- In2GaSb3 (space group C2/m), Cd substituting for Ga, 1 in 4: DFT-HSE06 density of states within about 0.4 eV of the Fermi energy 0.305 states/eV per atom
- Zn4TeS3 (space group P-43m): Stillinger-Weber (force field) cell volume per atom 22 A^3/atom
- orthorhombic NiSi (space group Pmmn, #59), substitutional Pd on the Ni site, 1 in 16: DFT-PBEsol density of states within about 0.4 eV of the Fermi energy 0.283 states/eV per atom
- Hf4TiSSe9 (space group Cm), sheet, 1 layer: rVV10 electron affinity (EA) 5.4 eV